Calculated properties

With r²SCAN ΔSCF on r²SCAN+rVV10 geometries, we obtain for a surface Zn atom (bonded to 3 O, and to O of the adsorbate; 1.2 Å below the adsorbate-free surface's top heavy atom; one of 2 alike) beside intact adsorbed H2O2 on hydroxylated wurtzite ZnO(0001) (5.6 bridging OH/nm²) (surface coverage 0.92 nm⁻²) (remark: the slab has an unscreened polarization field; at best metastable, as a reacted form is lower; a bond of the surface opens) a final-state component of the Zn 2p3/2 CLS (referenced to the substrate line) of 0.31 eV.